Formula  Method  Remark  d(Ru–C) at the transition state for the bond being cleaved [Å]  Magnitude of the imaginary frequency at the transition state in the rigid-slab approximation [cm^-1]  net adsorbate charge at the transition state from Bader analysis [e]  E_ZPE(TS) − E_ZPE(IS) [eV]
reaction RuCp2* → Ru(Cp)* + (Cp)* on Ru(0001)  rev-vdW-DF2  the saddle is mainly another motion than the bond's breaking  2.18  90  -0.10  -0.10